Crystal	Space group	System	Theory	Remark	Formation energy [eV per atom]	measured
In2PAs	Cm	-	PET-OMat-S (machine-learned potential)	-	-0.23	-
CoPtNi6	P4/mmm	-	MACE-MPA-0 (machine-learned potential)	-	-0.03	-
CoNiSi	F-43m	-	r2SCAN	doubtful	-0.01	-
CdHgPCl	P3m1	-	MACE-MPA-0 (machine-learned potential)	-	-0.28	-
Be3Hg2ZnTe6	P3m1	-	PET-MAD-S 1.6 (machine-learned potential)	-	-0.33	-
WTi2SnS8	C2/m	-	vdW-DF-cx	doubtful: it includes the strain energy of another functional's geometry	-0.99	-
Co4InGe	P-6m2	-	PBE	-	0.18	-
Pd2Te2SeS	P3m1	P3m1 order with 38% unlike pairs	PET-OMat-S (machine-learned potential)	doubtful: it includes the strain energy of another functional's geometry	-0.26	-
ordered AlP0.75As0.25	Amm2	-	PET-OMat-S (machine-learned potential)	-	-0.59	-
In4Al2P3Sb3	P3m1	-	PBE+D3	-	-0.20	-
SnSi2	Fm-3m	-	r2SCAN	-	0.89	-
SnZrBi2Br2	-	two-dimensional structure	PBE	-	-0.43	-
ZrMoSe4	P2/m	-	rVV10	-	-0.78	-
ordered Ga1.5Al0.5NP	Cmm2	-	PBEsol+D3(BJ)	-	-0.47	-
ordered Hf0.5Zr0.5Se2	Pmmn	-	PBEsol	doubtful: it includes the strain energy of another functional's geometry	-1.06	-
MoPdSi2	P21	-	PET-OMat-S (machine-learned potential)	-	-0.38	-
Au2AgSn	Amm2	-	PBEsol	-	-0.08	-
CuIn	Pm-3m	-	PBEsol	-	0.12	-
MoReSe4	P-6m2	-	rev-vdW-DF2	-	-0.38	-
HfCrTiN3	P3m1	-	PBEsol	not the ground state	-1.48	-
ordered Ga1.5Al0.5O3	Cm	-	PW91	doubtful: it includes the strain energy of another functional's geometry	-2.10	-
Hf5C2N3	R-3m	-	PBEsol	-	-1.63	-
Ti3Al3C5	P63/mmc	-	PET-OMAD-S (machine-learned potential)	-	-0.51	-
ordered HfSn0.5Si0.5O4	I-4m2	-	r2SCAN	doubtful: it includes the strain energy of another functional's geometry	-3.05	-
Sr2HfSnO6	Fm-3m	-	r2SCAN	doubtful: it includes the strain energy of another functional's geometry	-3.12	-
ordered Li0.5Na0.5InSe2	I-4	-	PBE	doubtful: it includes the strain energy of another functional's geometry	-0.83	-
quartz-type GeO2	-	-	PBEsol	-	-1.62	formation enthalpy = -1.929 eV/atom (hexagonal, 298 K)
Cd3SeTe2	P-3m1	-	PBEsol	-	-0.32	-
TaNbO5	Pmn21	-	RPBE	doubtful: it includes the strain energy of another functional's geometry	-2.59	-
ordered InTe0.25Se0.25S0.5	P3m1	ordering with P3m1 symmetry, 12% of pairs unlike	PET-OMat-S+D3(BJ) (machine-learned potential)	-	-0.47	-
Mo3Nb3CN5	P4mm	-	AM05	doubtful: it includes the strain energy of another functional's geometry	-0.83	-
In2GaAs3	P3m1	ordering with P3m1 symmetry, 17% of pairs unlike	PET-OMat-S (machine-learned potential)	-	-0.24	-